Simulation summary

With r²SCAN+rVV10, we obtain for monoclinic Mo<sub>3</sub>Te<sub>5</sub> (C2/m) a mass per unit volume of 7.57 g/cm^3, a decomposition energy ΔE<sub>d</sub> (compound minus competing phases) of 44 meV atom⁻¹, a cohesive energy per atom of 4.07 eV atom⁻¹ and a DOS at the Fermi level of 0.39 per eV per atom. With hybrid DFT (HSE06), we obtain for ZrRuO4 (I41md) a largest local moment of 1.16 μB, a saturation magnetization of 0.00 T and an energy gain of the FM state over the most stable alternative spin configuration of -85 meV per magnetic atom. Calculations on trigonal SiB<sub>2</sub>O<sub>5</sub> (P3<sub>1</sub>21) with r²SCAN+rVV10 yield a shear modulus μ of 37 GPa and an elastic modulus of 84 GPa. With DFT (r2SCAN), we obtain for monoclinic NbGe<sub>6</sub> (P2<sub>1</sub>/c) a mass per unit volume of 6.10 g/cm^3, a decomposition energy ΔE<sub>d</sub> (compound minus competing phases) of 80 meV atom⁻¹, a cohesive energy per atom of 4.30 eV atom⁻¹ and a DOS at the Fermi level of 0.18 per eV per atom.